Relaxed structures from a DFT study of the reaction O-H* + HfCl4 → O-HfCl3* + HCl (first ligand exchange) on chlorinated α-Al2O3(0001), with 5.1 terminal Cl and 5.1 bridging OH per nm²

They can include metastable forms, forms that only their symmetry keeps from distorting, and reference structures, such as a clean host or a free molecule. Many lattices were held, and may come from another functional. Learned potentials proposed many of the starting structures, and made any amorphous part.

A slab (56 Al, 18 Cl, 14 H, 1 Hf and 84 O atoms), relaxed in r2SCAN+rVV10 with the first 49 atoms held:
173
Lattice="12.5758 0 0 -6.2879 10.891 0 0 0 30" pbc="T T F"
Cl 7.958 1.451 6
Cl 3.473 2.996 6
Cl -1.035 4.543 6
Cl 7.07 6.114 6
Cl 2.557 7.667 6
Cl -1.926 9.218 6
Cl 6.163 10.778 6.001
H 1.761 1.189 7.833
H 9.84 2.75 7.829
H 5.354 4.301 7.833
H 0.86 5.86 7.831
H -3.632 7.416 7.831
H 4.453 8.972 7.831
H -0.038 10.528 7.832
Al 7.937 1.525 8.087
Al 3.446 3.079 8.087
Al -1.046 4.635 8.087
Al 7.04 6.192 8.087
Al 2.547 7.748 8.087
Al -1.944 9.303 8.087
Al 6.141 10.86 8.087
O 1.212 1.088 8.631
O 9.296 2.645 8.631
O 4.805 4.2 8.631
O 0.312 5.756 8.629
O -4.177 7.312 8.631
O 3.905 8.868 8.629
O -0.585 10.424 8.63
O 10.987 0.624 8.8
O 3.785 1.535 8.829
O 6.496 2.179 8.801
O -0.706 3.09 8.828
O 2.005 3.735 8.8
O 7.378 4.646 8.828
O -2.487 5.291 8.801
O 2.886 6.202 8.827
O 5.598 6.847 8.8
O -1.605 7.758 8.828
O 1.106 8.403 8.801
O 6.479 9.314 8.828
O -3.385 9.958 8.801
O 1.988 10.87 8.827
Al 5.338 1.126 9.641
Al 0.847 2.682 9.64
Al 8.931 4.238 9.641
Al 4.44 5.794 9.639
Al -0.051 7.35 9.64
Al -4.543 8.906 9.64
Al 3.542 10.462 9.64
Al 2.734 0.52 9.986
Al 10.82 2.076 9.984
Al 6.327 3.631 9.983
Al 1.835 5.188 9.982
Al -2.657 6.745 9.984
Al 5.429 8.299 9.982
Al 0.938 9.855 9.983
O 4.306 0.08 10.882
O 6.743 0.547 10.909
O 9.612 0.964 10.918
O -0.181 1.633 10.881
O 2.253 2.101 10.912
O 5.117 2.518 10.924
O 7.901 3.19 10.877
O 10.338 3.66 10.908
O 0.627 4.076 10.919
O 3.409 4.746 10.876
O 5.845 5.211 10.904
O 8.71 5.632 10.92
O -1.084 6.306 10.878
O 1.353 6.77 10.906
O 4.219 7.187 10.916
O 7.004 7.861 10.875
O -3.134 8.33 10.915
O -0.273 8.744 10.923
O 2.513 9.414 10.875
O 4.95 9.881 10.91
O -4.76 10.3 10.926
Al 12.563 0 11.742
Al 8.071 1.558 11.729
Al 3.578 3.116 11.735
Al -0.912 4.673 11.731
Al 7.169 6.229 11.727
Al 2.681 7.782 11.731
Al -1.809 9.342 11.744
Al 5.403 1.033 12.242
Al 0.914 2.582 12.241
Al 9 4.144 12.239
Al 4.507 5.695 12.235
Al 0.011 7.257 12.237
Al -4.471 8.812 12.243
Al 3.616 10.363 12.237
O 8.363 0.071 13.041
O -0.626 3.182 13.048
O 2.967 6.294 13.045
O 5.831 6.706 13.048
O 11.227 0.487 13.066
O 1.089 0.953 13.115
O 3.863 1.624 13.066
O 6.73 2.046 13.068
O 9.173 2.51 13.092
O 2.239 3.599 13.061
O 4.676 4.064 13.096
O 7.459 4.734 13.051
O -2.252 5.159 13.065
O 0.183 5.627 13.09
O 8.277 7.178 13.091
O -1.526 7.855 13.064
O 1.343 8.267 13.058
O 3.784 8.732 13.097
O 6.567 9.411 13.057
O -3.15 9.828 13.089
O -0.713 10.29 13.096
Al 2.656 0.517 14.022
Al 10.747 2.07 13.993
Al 6.249 3.628 14.002
Al 1.757 5.186 13.985
Al -2.733 6.743 14.003
Al 5.359 8.286 14
Al 0.867 9.844 13.979
Al 8.151 1.467 14.317
Al 3.632 3.027 14.328
Al -0.85 4.582 14.321
Al 7.237 6.128 14.313
Al 2.751 7.688 14.326
Al -1.743 9.255 14.347
Al -6.229 10.796 14.344
O 6.994 0.402 15.144
O 9.695 1.052 15.147
O 0.705 4.174 15.129
O 8.787 5.725 15.146
O 4.296 7.272 15.15
O -0.185 8.834 15.148
O 2.479 1.979 15.198
O 5.181 2.62 15.156
O -2.003 3.527 15.17
O 6.081 5.083 15.175
O 1.59 6.638 15.168
O -2.898 8.204 15.206
O 5.182 9.749 15.181
O -4.676 10.381 15.193
O -0.314 1.502 15.349
O 7.773 3.053 15.343
O 3.27 4.62 15.329
O -1.215 6.172 15.348
O 6.846 7.725 15.26
O 2.382 9.278 15.335
O -2.066 10.854 15.388
Al 5.581 1.087 15.859
Al 1.026 2.641 15.894
Al 9.128 4.179 15.886
Al 4.634 5.728 15.889
Al 0.149 7.287 15.884
Al -4.372 8.809 15.903
Al 3.736 10.396 15.89
H 11.704 1.407 16.144
H 2.724 4.527 16.131
H 6.369 7.607 16.106
H 1.836 9.168 16.135
H 7.272 2.906 16.172
H -1.757 6.058 16.151
H -2.614 10.78 16.207
Cl 6.266 1.492 17.87
Cl -4.766 8.424 17.932
Cl 0.853 2.86 17.966
Cl 9.125 4.26 17.971
Cl 4.544 5.725 17.974
Cl 0.139 7.388 17.97
Cl 3.677 10.458 17.976
Cl 3.187 0.37 18.2
Hf 4.593 0.769 20.088
Cl 0.049 10.214 20.502
Cl 5.025 2.949 20.691
Cl 3.064 0.138 21.677

A slab (56 Al, 18 Cl, 14 H, 1 Hf and 84 O atoms), relaxed in r2SCAN+rVV10 with the first 49 atoms held:
173
Lattice="12.5758 0 0 -6.2879 10.891 0 0 0 30" pbc="T T F"
Cl 7.958 1.451 6
Cl 3.473 2.996 6
Cl -1.035 4.543 6
Cl 7.07 6.114 6
Cl 2.557 7.667 6
Cl -1.926 9.218 6
Cl 6.163 10.778 6.001
H 1.761 1.189 7.833
H 9.84 2.75 7.829
H 5.354 4.301 7.833
H 0.86 5.86 7.831
H -3.632 7.416 7.831
H 4.453 8.972 7.831
H -0.038 10.528 7.832
Al 7.937 1.525 8.087
Al 3.446 3.079 8.087
Al -1.046 4.635 8.087
Al 7.04 6.192 8.087
Al 2.547 7.748 8.087
Al -1.944 9.303 8.087
Al 6.141 10.86 8.087
O 1.212 1.088 8.631
O 9.296 2.645 8.631
O 4.805 4.2 8.631
O 0.312 5.756 8.629
O -4.177 7.312 8.631
O 3.905 8.868 8.629
O -0.585 10.424 8.63
O 10.987 0.624 8.8
O 3.785 1.535 8.829
O 6.496 2.179 8.801
O -0.706 3.09 8.828
O 2.005 3.735 8.8
O 7.378 4.646 8.828
O -2.487 5.291 8.801
O 2.886 6.202 8.827
O 5.598 6.847 8.8
O -1.605 7.758 8.828
O 1.106 8.403 8.801
O 6.479 9.314 8.828
O -3.385 9.958 8.801
O 1.988 10.87 8.827
Al 5.338 1.126 9.641
Al 0.847 2.682 9.64
Al 8.931 4.238 9.641
Al 4.44 5.794 9.639
Al -0.051 7.35 9.64
Al -4.543 8.906 9.64
Al 3.542 10.462 9.64
Al 2.734 0.518 9.986
Al 10.819 2.075 9.985
Al 6.325 3.633 9.981
Al 1.835 5.187 9.985
Al -2.656 6.745 9.982
Al 5.43 8.301 9.984
Al 0.935 9.856 9.984
O 4.309 0.08 10.876
O 6.747 0.552 10.905
O 9.606 0.963 10.927
O -0.183 1.634 10.882
O 2.251 2.103 10.908
O 5.12 2.523 10.918
O 7.897 3.193 10.88
O 10.337 3.655 10.91
O 0.627 4.075 10.922
O 3.409 4.749 10.88
O 5.846 5.217 10.909
O 8.711 5.629 10.921
O -1.081 6.301 10.877
O 1.358 6.771 10.914
O 4.219 7.189 10.923
O 7.001 7.858 10.876
O -3.136 8.32 10.903
O -0.27 8.738 10.918
O 2.509 9.418 10.884
O 4.946 9.884 10.911
O -4.765 10.301 10.914
Al 12.569 0.002 11.737
Al 8.064 1.563 11.735
Al 3.579 3.111 11.73
Al -0.911 4.67 11.727
Al 7.173 6.23 11.735
Al 2.681 7.786 11.739
Al -1.813 9.333 11.744
Al 5.394 1.024 12.231
Al 0.922 2.57 12.248
Al 8.996 4.145 12.236
Al 4.507 5.705 12.236
Al 0.015 7.259 12.237
Al -4.471 8.812 12.235
Al 3.608 10.37 12.242
O 3.866 1.647 13.046
O 6.56 9.409 13.04
O -3.159 9.806 13.045
O 8.349 0.07 13.071
O 11.221 0.497 13.069
O 1.103 0.955 13.123
O 6.719 2.037 13.075
O 9.157 2.513 13.098
O -0.623 3.178 13.062
O 2.234 3.609 13.067
O 4.679 4.08 13.097
O 7.457 4.743 13.054
O -2.251 5.152 13.06
O 0.188 5.624 13.099
O 2.972 6.303 13.061
O 5.832 6.716 13.07
O 8.273 7.174 13.091
O -1.512 7.853 13.059
O 1.346 8.268 13.079
O 3.779 8.738 13.105
O -0.684 10.276 13.056
Al 10.728 2.072 13.994
Al 6.248 3.639 13.986
Al 1.759 5.192 13.99
Al -2.726 6.747 13.986
Al 5.366 8.3 13.993
Al 0.848 9.848 13.982
Al 2.719 0.474 14.097
Al 8.112 1.466 14.336
Al 3.633 3.034 14.309
Al -0.856 4.577 14.317
Al 7.248 6.15 14.334
Al 2.756 7.701 14.341
Al -6.227 10.805 14.318
Al -1.755 9.281 14.35
O 9.667 1.065 15.149
O 6.954 0.424 15.231
O 2.498 2 15.204
O 5.187 2.633 15.16
O -2.006 3.526 15.182
O 0.695 4.18 15.163
O 6.091 5.092 15.185
O 8.796 5.717 15.152
O 1.598 6.645 15.189
O 4.309 7.288 15.17
O -2.886 8.171 15.177
O -0.176 8.84 15.169
O 5.179 9.749 15.15
O -4.725 10.398 15.179
O -2.155 10.809 15.204
O 7.752 3.064 15.325
O 3.271 4.631 15.32
O -1.222 6.166 15.313
O 6.903 7.753 15.332
O -0.325 1.499 15.377
O 2.402 9.298 15.397
Al 5.372 0.987 15.698
Al 1.031 2.62 15.848
Al 9.115 4.168 15.878
Al 4.636 5.731 15.877
Al 0.131 7.273 15.865
Al -4.284 8.889 15.9
Al 3.767 10.423 15.879
H 7.172 2.958 16.098
H 2.727 4.526 16.12
H -1.78 6.082 16.107
H 6.363 7.657 16.135
H 1.779 9.221 16.139
H 11.712 1.352 16.18
Cl 4.957 1.446 17.904
Cl 4.105 10.714 17.936
Cl 1.051 2.787 17.987
Cl 9.042 4.178 17.975
Cl 4.535 5.665 17.975
Cl -0.009 7.187 17.961
Cl -4.397 8.785 18
H 2.161 1.488 19.092
Cl 0.986 10.283 19.261
Hf 5.173 0.01 19.955
Cl 2.543 0.695 20.096
Cl -1.898 8.907 20.774
Cl 5.636 1.358 21.739

A slab (56 Al, 18 Cl, 14 H, 1 Hf and 84 O atoms), relaxed in r2SCAN+rVV10 with the first 49 atoms held:
173
Lattice="12.5758 0 0 -6.2879 10.891 0 0 0 30" pbc="T T F"
Cl 7.958 1.451 6
Cl 3.473 2.996 6
Cl -1.035 4.543 6
Cl 7.07 6.114 6
Cl 2.557 7.667 6
Cl -1.926 9.218 6
Cl 6.163 10.778 6.001
H 1.761 1.189 7.833
H 9.84 2.75 7.829
H 5.354 4.301 7.833
H 0.86 5.86 7.831
H -3.632 7.416 7.831
H 4.453 8.972 7.831
H -0.038 10.528 7.832
Al 7.937 1.525 8.087
Al 3.446 3.079 8.087
Al -1.046 4.635 8.087
Al 7.04 6.192 8.087
Al 2.547 7.748 8.087
Al -1.944 9.303 8.087
Al 6.141 10.86 8.087
O 1.212 1.088 8.631
O 9.296 2.645 8.631
O 4.805 4.2 8.631
O 0.312 5.756 8.629
O -4.177 7.312 8.631
O 3.905 8.868 8.629
O -0.585 10.424 8.63
O 10.987 0.624 8.8
O 3.785 1.535 8.829
O 6.496 2.179 8.801
O -0.706 3.09 8.828
O 2.005 3.735 8.8
O 7.378 4.646 8.828
O -2.487 5.291 8.801
O 2.886 6.202 8.827
O 5.598 6.847 8.8
O -1.605 7.758 8.828
O 1.106 8.403 8.801
O 6.479 9.314 8.828
O -3.385 9.958 8.801
O 1.988 10.87 8.827
Al 5.338 1.126 9.641
Al 0.847 2.682 9.64
Al 8.931 4.238 9.641
Al 4.44 5.794 9.639
Al -0.051 7.35 9.64
Al -4.543 8.906 9.64
Al 3.542 10.462 9.64
Al 2.734 0.518 9.986
Al 10.819 2.075 9.985
Al 6.325 3.633 9.981
Al 1.835 5.187 9.985
Al -2.656 6.745 9.981
Al 5.43 8.301 9.983
Al 0.935 9.856 9.984
O 4.309 0.079 10.875
O 6.747 0.552 10.905
O 9.606 0.963 10.927
O -0.183 1.634 10.882
O 2.251 2.104 10.908
O 5.12 2.524 10.918
O 7.897 3.193 10.88
O 10.337 3.655 10.91
O 0.627 4.075 10.922
O 3.409 4.749 10.879
O 5.846 5.218 10.909
O 8.711 5.629 10.921
O -1.08 6.301 10.876
O 1.358 6.771 10.915
O 4.219 7.19 10.923
O 7.001 7.858 10.876
O -3.136 8.32 10.902
O -0.27 8.738 10.918
O 2.508 9.418 10.885
O 4.945 9.884 10.911
O -4.765 10.301 10.913
Al 12.569 0.002 11.737
Al 8.064 1.563 11.735
Al 3.579 3.111 11.729
Al -0.911 4.67 11.728
Al 7.173 6.23 11.734
Al 2.681 7.786 11.74
Al -1.813 9.333 11.744
Al 5.394 1.024 12.231
Al 0.921 2.57 12.248
Al 8.996 4.145 12.236
Al 4.507 5.706 12.235
Al 0.015 7.259 12.238
Al -4.472 8.813 12.235
Al 3.607 10.371 12.243
O 3.866 1.648 13.045
O 6.56 9.41 13.039
O -3.159 9.805 13.044
O 8.348 0.07 13.073
O 11.22 0.498 13.069
O 1.103 0.955 13.122
O 6.718 2.038 13.075
O 9.157 2.513 13.098
O -0.623 3.177 13.063
O 2.233 3.61 13.068
O 4.678 4.081 13.096
O 7.457 4.743 13.053
O -2.251 5.152 13.058
O 0.189 5.624 13.1
O 2.972 6.304 13.062
O 5.832 6.717 13.069
O 8.273 7.175 13.09
O -1.512 7.853 13.058
O 1.346 8.268 13.081
O 3.778 8.739 13.106
O -0.684 10.276 13.057
Al 10.726 2.072 13.994
Al 6.248 3.64 13.984
Al 1.759 5.193 13.991
Al -2.726 6.746 13.985
Al 5.365 8.301 13.992
Al 0.846 9.849 13.985
Al 2.719 0.473 14.095
Al 8.11 1.466 14.337
Al 3.632 3.035 14.308
Al -0.855 4.576 14.318
Al 7.248 6.151 14.333
Al 2.755 7.703 14.343
Al -6.227 10.806 14.317
Al -1.756 9.28 14.35
O 9.665 1.065 15.149
O 8.796 5.717 15.149
O 5.179 9.75 15.148
O 6.95 0.426 15.233
O 2.499 2 15.203
O 5.188 2.635 15.156
O -2.007 3.526 15.182
O 0.696 4.179 15.166
O 6.091 5.092 15.184
O 1.599 6.644 15.19
O 4.31 7.289 15.168
O -2.887 8.17 15.176
O -0.176 8.838 15.171
O -4.726 10.399 15.178
O -2.156 10.807 15.202
O 7.753 3.064 15.327
O 3.273 4.631 15.322
O -1.224 6.167 15.307
O 6.904 7.753 15.333
O -0.326 1.499 15.377
O 2.404 9.299 15.404
Al 5.366 0.989 15.697
Al 1.032 2.617 15.85
Al 9.115 4.17 15.88
Al 4.637 5.733 15.876
Al 0.13 7.269 15.866
Al -4.284 8.891 15.899
Al 3.77 10.426 15.882
H 7.169 2.96 16.097
H 2.726 4.527 16.121
H -1.779 6.082 16.104
H 6.36 7.658 16.134
H 1.781 9.222 16.148
H 11.715 1.35 16.182
Cl 4.857 1.471 17.88
Cl 4.131 10.737 17.933
Cl 1.049 2.766 17.992
Cl 9.05 4.196 17.977
Cl 4.545 5.688 17.975
Cl -0.016 7.141 17.959
Cl -4.39 8.802 18
H 2.138 1.458 19.112
Cl 0.93 10.291 19.063
Hf 5.159 0.004 19.895
Cl 2.54 0.692 20.131
Cl -1.859 8.895 20.748
Cl 5.722 1.337 21.66

A slab (56 Al, 18 Cl, 14 H, 1 Hf and 84 O atoms), relaxed in r2SCAN+rVV10 with the first 49 atoms held:
173
Lattice="12.5758 0 0 -6.2879 10.891 0 0 0 30" pbc="T T F"
Cl 7.958 1.451 6
Cl 3.473 2.996 6
Cl -1.035 4.543 6
Cl 7.07 6.114 6
Cl 2.557 7.667 6
Cl -1.926 9.218 6
Cl 6.163 10.778 6.001
H 1.761 1.189 7.833
H 9.84 2.75 7.829
H 5.354 4.301 7.833
H 0.86 5.86 7.831
H -3.632 7.416 7.831
H 4.453 8.972 7.831
H -0.038 10.528 7.832
Al 7.937 1.525 8.087
Al 3.446 3.079 8.087
Al -1.046 4.635 8.087
Al 7.04 6.192 8.087
Al 2.547 7.748 8.087
Al -1.944 9.303 8.087
Al 6.141 10.86 8.087
O 1.212 1.088 8.631
O 9.296 2.645 8.631
O 4.805 4.2 8.631
O 0.312 5.756 8.629
O -4.177 7.312 8.631
O 3.905 8.868 8.629
O -0.585 10.424 8.63
O 10.987 0.624 8.8
O 3.785 1.535 8.829
O 6.496 2.179 8.801
O -0.706 3.09 8.828
O 2.005 3.735 8.8
O 7.378 4.646 8.828
O -2.487 5.291 8.801
O 2.886 6.202 8.827
O 5.598 6.847 8.8
O -1.605 7.758 8.828
O 1.106 8.403 8.801
O 6.479 9.314 8.828
O -3.385 9.958 8.801
O 1.988 10.87 8.827
Al 5.338 1.126 9.641
Al 0.847 2.682 9.64
Al 8.931 4.238 9.641
Al 4.44 5.794 9.639
Al -0.051 7.35 9.64
Al -4.543 8.906 9.64
Al 3.542 10.462 9.64
Al 2.742 0.514 9.993
Al 10.815 2.078 9.977
Al 6.327 3.63 9.982
Al 1.834 5.192 9.977
Al -2.657 6.751 9.987
Al 5.429 8.298 9.977
Al 0.935 9.853 9.99
O 4.312 0.072 10.913
O 6.739 0.538 10.919
O 9.609 0.964 10.913
O -0.184 1.637 10.869
O 2.256 2.101 10.912
O 5.115 2.51 10.93
O 7.898 3.188 10.873
O 10.336 3.662 10.903
O 0.627 4.078 10.917
O 3.408 4.743 10.869
O 5.847 5.208 10.9
O 8.71 5.631 10.915
O -1.087 6.315 10.878
O 1.352 6.773 10.903
O 4.223 7.187 10.906
O 7.007 7.861 10.869
O -3.127 8.336 10.934
O -0.274 8.75 10.948
O 2.513 9.412 10.872
O 4.947 9.879 10.899
O -4.757 10.304 10.924
Al 8.07 1.556 11.726
Al 3.58 3.119 11.727
Al -0.918 4.685 11.722
Al 7.174 6.231 11.722
Al 2.686 7.777 11.724
Al 6.266 10.89 11.717
Al -1.807 9.33 11.823
Al 0.898 2.598 12.218
Al 9.001 4.147 12.234
Al 4.517 5.691 12.224
Al -4.462 8.81 12.247
Al 3.608 10.358 12.233
Al 5.403 1.012 12.26
Al 0.012 7.274 12.252
O 8.36 0.061 13.041
O 11.221 0.487 13.042
O -0.634 3.189 13.034
O 7.459 4.729 13.043
O 2.982 6.292 13.013
O 5.837 6.699 13.033
O 6.572 9.417 13.034
O 1.061 0.977 13.086
O 3.85 1.6 13.095
O 6.728 2.036 13.067
O 9.171 2.512 13.08
O 2.239 3.58 13.063
O 4.669 4.054 13.086
O -2.255 5.168 13.056
O 0.185 5.628 13.069
O 8.281 7.171 13.081
O -1.511 7.878 13.109
O 1.357 8.273 13.066
O 3.796 8.725 13.08
O -3.15 9.849 13.121
O -0.712 10.296 13.209
Al 2.586 0.522 13.947
Al 1.768 5.191 13.938
Al 10.745 2.073 13.982
Al 6.249 3.623 13.985
Al -2.731 6.763 14.012
Al 5.375 8.277 13.978
Al 0.901 9.818 14.036
Al 8.157 1.462 14.305
Al 3.621 3.022 14.335
Al -0.859 4.594 14.301
Al 7.243 6.121 14.31
Al 2.781 7.694 14.315
Al 6.319 10.798 14.309
Al -1.687 9.267 14.545
O 9.697 1.055 15.117
O 5.175 2.598 15.119
O 0.711 4.18 15.089
O 8.788 5.718 15.148
O 1.648 6.608 15.106
O 4.318 7.26 15.136
O 5.186 9.732 15.139
O 7.04 0.4 15.182
O 2.482 1.949 15.248
O -1.998 3.531 15.16
O 6.081 5.069 15.161
O 6.858 7.724 15.224
O -2.955 8.206 15.203
O -0.106 8.708 15.241
O -4.685 10.43 15.154
O -0.338 1.491 15.304
O 7.771 3.048 15.324
O 3.282 4.604 15.334
O -1.224 6.173 15.323
O 2.432 9.281 15.366
Al 5.577 1.072 15.807
Al 0.97 2.651 15.85
Al 9.13 4.169 15.876
Al 4.643 5.721 15.888
Al -4.41 8.871 15.89
Al 3.78 10.422 15.883
Al 0.239 7.128 15.954
O -1.805 10.597 15.951
H 11.728 1.361 16.135
H 2.676 4.585 16.098
H -1.741 6.033 16.138
H 6.36 7.653 16.066
H 7.274 2.902 16.153
H 1.849 9.201 16.16
H 2.692 0.945 17.005
Cl 7.312 8.748 17.836
Cl 5.971 1.665 17.884
Cl 0.587 2.784 17.903
Cl 0.547 6.256 17.857
Cl 4.137 10.801 17.911
Cl 9.084 4.186 17.964
Cl 4.59 5.718 17.975
Cl -2.148 7.949 18.107
Cl 1.009 9.517 18.114
Hf -1.28 10.092 18.116
Cl 2.82 0.643 18.274
Cl -1.439 10.438 20.404

A slab (56 Al, 18 Cl, 14 H, 1 Hf and 84 O atoms), relaxed in r2SCAN+rVV10 with the first 49 atoms held:
173
Lattice="12.5758 0 0 -6.2879 10.891 0 0 0 30" pbc="T T F"
Cl 7.958 1.451 6
Cl 3.473 2.996 6
Cl -1.035 4.543 6
Cl 7.07 6.114 6
Cl 2.557 7.667 6
Cl -1.926 9.218 6
Cl 6.163 10.778 6
H 1.761 1.189 7.833
H 9.84 2.75 7.829
H 5.354 4.301 7.833
H 0.86 5.86 7.831
H -3.632 7.416 7.831
H 4.453 8.972 7.831
H -0.038 10.528 7.832
Al 7.937 1.525 8.087
Al 3.446 3.079 8.087
Al -1.046 4.635 8.087
Al 7.04 6.192 8.087
Al 2.547 7.748 8.087
Al -1.944 9.303 8.087
Al 6.141 10.86 8.087
O 1.212 1.088 8.631
O 9.296 2.645 8.631
O 4.805 4.2 8.631
O 0.312 5.756 8.629
O -4.177 7.312 8.631
O 3.905 8.868 8.629
O -0.585 10.424 8.63
O 10.987 0.624 8.8
O 3.785 1.535 8.829
O 6.496 2.179 8.801
O -0.706 3.09 8.828
O 2.005 3.735 8.8
O 7.377 4.646 8.828
O -2.487 5.291 8.801
O 2.886 6.202 8.827
O 5.598 6.847 8.8
O -1.605 7.758 8.828
O 1.106 8.403 8.801
O 6.479 9.314 8.828
O -3.385 9.959 8.801
O 1.988 10.87 8.827
Al 5.338 1.126 9.641
Al 0.847 2.682 9.64
Al 8.931 4.238 9.641
Al 4.44 5.794 9.639
Al -0.051 7.349 9.64
Al -4.543 8.906 9.64
Al 3.542 10.462 9.64
Al 2.735 0.52 9.985
Al 10.819 2.076 9.982
Al 6.326 3.632 9.984
Al 1.836 5.188 9.985
Al -2.656 6.744 9.982
Al 5.428 8.299 9.983
Al 0.937 9.855 9.984
O 4.31 0.079 10.881
O 6.744 0.547 10.909
O 9.61 0.965 10.919
O -0.182 1.635 10.876
O 2.255 2.102 10.91
O 5.118 2.52 10.922
O 7.9 3.192 10.876
O 10.338 3.66 10.906
O 0.628 4.074 10.918
O 3.409 4.748 10.881
O 5.844 5.213 10.91
O 8.71 5.632 10.92
O -1.082 6.305 10.876
O 1.357 6.772 10.912
O 4.218 7.185 10.922
O 7.002 7.858 10.876
O -3.136 8.325 10.91
O -0.27 8.744 10.924
O 2.51 9.416 10.877
O 4.947 9.881 10.907
O -4.762 10.299 10.919
Al 12.562 0.003 11.73
Al 8.071 1.561 11.73
Al 3.58 3.114 11.736
Al -0.91 4.673 11.73
Al 7.169 6.227 11.733
Al 2.681 7.787 11.739
Al -1.809 9.337 11.738
Al 5.409 1.026 12.241
Al 0.916 2.589 12.238
Al 8.999 4.146 12.235
Al 4.502 5.697 12.242
Al 0.02 7.254 12.244
Al -4.473 8.809 12.237
Al 3.609 10.366 12.239
O 8.355 0.073 13.048
O 6.563 9.405 13.045
O 11.225 0.491 13.062
O 1.087 0.957 13.095
O 3.872 1.627 13.057
O 6.728 2.046 13.066
O 9.168 2.517 13.088
O -0.625 3.181 13.05
O 2.242 3.599 13.067
O 4.679 4.065 13.104
O 7.461 4.74 13.053
O -2.252 5.159 13.058
O 0.191 5.614 13.081
O 2.963 6.293 13.067
O 5.829 6.709 13.064
O 8.272 7.176 13.096
O -1.517 7.854 13.058
O 1.337 8.27 13.075
O 3.778 8.728 13.09
O -3.147 9.823 13.06
O -0.705 10.287 13.111
Al 2.661 0.513 13.988
Al 10.742 2.078 13.989
Al 6.253 3.626 13.998
Al 1.75 5.186 14.003
Al -2.725 6.74 13.988
Al 5.348 8.29 13.989
Al 0.871 9.849 14.018
Al 8.136 1.472 14.316
Al 3.645 3.022 14.332
Al -0.84 4.585 14.321
Al 7.246 6.131 14.328
Al 2.732 7.687 14.339
Al -1.739 9.24 14.336
Al -6.231 10.802 14.322
O 9.687 1.069 15.126
O 0.706 4.159 15.144
O -4.679 10.391 15.141
O 6.987 0.425 15.181
O 2.49 1.967 15.178
O 5.197 2.609 15.173
O -1.996 3.534 15.174
O 6.086 5.082 15.175
O 8.804 5.724 15.156
O 1.542 6.645 15.186
O 4.289 7.275 15.162
O -2.913 8.196 15.171
O -0.195 8.849 15.198
O 5.191 9.743 15.159
O 7.768 3.065 15.325
O 3.273 4.616 15.346
O -1.175 6.173 15.314
O 6.863 7.721 15.326
O 2.404 9.311 15.314
O -2.121 10.84 15.33
O -0.311 1.492 15.362
Al 5.532 1.049 15.884
Al 1.043 2.618 15.885
Al 9.132 4.17 15.887
Al 4.639 5.726 15.888
Al -4.363 8.843 15.878
Al 3.76 10.425 15.863
Al 0.142 7.336 16.014
H 7.228 2.962 16.129
H -1.78 6.064 16.069
H 6.323 7.624 16.132
H -2.677 10.746 16.124
H 11.729 1.359 16.169
H 2.741 4.487 16.154
H 1.918 9.13 16.152
Cl -1.373 7.428 17.841
Cl 1.619 7.92 17.814
Cl 3.932 10.678 17.931
Cl 5.483 0.942 17.982
Cl 1.07 2.777 17.972
Cl 9.046 4.171 17.975
Cl 4.639 5.726 17.979
Cl -4.542 8.932 17.959
Hf 0.01 8.324 19.795
Cl 1.491 9.927 20.53
Cl -1.963 9.165 20.635
Cl 0.447 6.433 20.998
